Calculated properties

A two-dimensional crystal of tungstenite (tungsten disulfide) in P6$_{3}$/mmc (thickness 1 layer) was studied in r2SCAN+rVV10 (remark: doubtful: it includes the strain energy of another functional's geometry), where its heat of formation equals -0.9 eV/atom. Within PET-OMat-S (machine-learned potential), zinc-blende SnGe is found to have a heat of formation of 0.0 eV/atom. monoclinic Hg$_{2}$Cd$_{2}$SeTe$_{3}$ in Cm was studied in SCAN (remark: doubtful: it includes the strain energy of another functional's geometry), where its heat of formation equals -0.3 eV/atom. ordered In0.5Al0.25Ga0.25P0.75As0.25 in Pm was studied in DFT (LDA) (remark: doubtful: it includes the strain energy of another functional's geometry), where its heat of formation equals -0.3 eV/atom. monoclinic ZrHf$_{2}$GeSi$_{2}$N$_{8}$ in C2 was studied in DFT-PBEsol, where its heat of formation equals -1.1 eV/atom. monoclinic ZnAuP$_{3}$ in C2/m was studied in DFT-PBE (remark: doubtful: it includes the strain energy of another functional's geometry), where its heat of formation equals 0.0 eV/atom. Within vdW-DF-cx, orthorhombic MoWGeSi$_{3}$ in Amm2 (remark: doubtful: it includes the strain energy of another functional's geometry) is found to have a heat of formation of -0.3 eV/atom. Al2Ga4As3I3 in Cm was studied in PBEsol+D3(BJ) (remark: doubtful: it includes the strain energy of another functional's geometry), where its heat of formation equals -0.2 eV/atom. ZrNbN2 in P-6m2 was studied in PET-OMat-S (machine-learned potential), where its heat of formation equals -1.4 eV/atom. Within TPSS, η-Sn$_{4}$Au in Ccce (remark: doubtful: it includes the strain energy of another functional's geometry) is found to have a heat of formation of -0.1 eV/atom. Experimentally, Sn4Au (η, PtSn4 type, Aea2) has a formation enthalpy of -39.5 kJ/mol. Within RPBE, monoclinic Ga$_{3}$AuPt$_{2}$ in C2 (remark: doubtful: it includes the strain energy of another functional's geometry) is found to have a heat of formation of -0.4 eV/atom. trigonal Sn$_{4}$Cu$_{3}$Co in P-3m1 was studied in DFT-PBEsol, where its heat of formation equals -0.1 eV/atom. rhombohedral B$_{2}$CTe in R3m was studied in PET-OMat-S (machine-learned potential) (remark: doubtful: it includes the strain energy of another functional's geometry), where its heat of formation equals 0.7 eV/atom. Within DFT-PBEsol, orthorhombic Ta$_{2}$O$_{5}$ (tantalum pentoxide) in Cmmm (remark: doubtful: it includes the strain energy of another functional's geometry) is found to have a heat of formation of -2.9 eV/atom. In experiments on Ta2O5 (phase not stated), the formation enthalpy is -2020 kJ/mol. Within DFT-PBEsol, cubic Sn$_{4}$Ge$_{3}$C in P-43m is found to have a heat of formation of 0.4 eV/atom. cubic PdTe$_{2}$ (palladium ditelluride) in Pa-3 was studied in r2SCAN+D3(BJ)+SOC (remark: doubtful: it includes the strain energy of another functional's geometry), where its heat of formation equals -0.3 eV/atom. Experiment gives PdTe2 (P-3m1) a formation enthalpy of -75.75 kJ/mol, or -0.2617 eV/atom (298.15 K, solution calorimetry).